DFT results

- pre-reaction complex of Ni(acac)2 with HN(CH3)2 in the gas-phase protolysis giving Ni(N(CH3)2)(acac) and Hacac, triplet; Hacac: acetylacetone (enol), acac: acetylacetonate: ωB97X-V Ni-O distance (bond that the reaction breaks) 1.99 Å, Ni-O Mayer bond order (bond that the reaction breaks) 0.94, H-N distance (bond that the reaction breaks) 1.02 Å, H-N Mayer bond order (bond that the reaction breaks) 0.96, Ni-N distance (bond that the reaction forms) 2.08 Å, Ni-N Mayer bond order (bond that the reaction forms) 0.41
- the transition state of the gas-phase protolysis Ni(dmap)2 + N2H4 → Ni(NH2NH)(dmap) + Hdmap, singlet path; Hdmap: 1-dimethylamino-2-propanol, dmap: 1-dimethylamino-2-propoxide: ωB97X-D3(BJ) (remark: spin-contaminated) Ni-O distance (breaking bond) 1.96 Å, Ni-O Mayer bond order (breaking bond) 0.53, H-N distance (breaking bond) 1.40 Å, H-N Mayer bond order (breaking bond) 0.34, Ni-N distance (forming bond) 1.94 Å, Ni-N Mayer bond order (forming bond) 0.68